compound; case; functional; remark; rigid-band EV − EF of the undoped host at the same hole density [eV]; Fermi-level density of states N(EF) for the same number of holes in rigid host bands [per eV per cm³]
As-substituted 2H-WSe2 (P63/mmc, 2.08% of Se replaced, N_As = 6.7×10²⁰ cm⁻³); bulk layered host at its undoped r2SCAN+rVV10 lattice constants, regularly spaced neutral dopants, without spin-orbit effects; HSE06 on r2SCAN+rVV10 geometries; not checked against measurements; 0.295; 5.2e+21